Calculated properties

α-cristobalite SiO2(101) with 4.9 Si-H per nm², etch step (*O)3SiH + HF(g) + NH3(g) → (*O)3SiF + H2(g) + NH3(g) (HF replacing H, with NH3 as the proton's relay), 1.63 nm² surface cell / r2SCAN+rVV10 (remark: not checked against measurements) / total binding energy of the two coadsorbed reactants relative to the free molecules and surface (negative if bound): -0.98 eV / ΔE_rxn with reactants and products at infinite separation: -1.50 eV / reaction energy from separated reactants to adsorbed products: -1.79 eV / E_des (both gaseous products together): 0.28 eV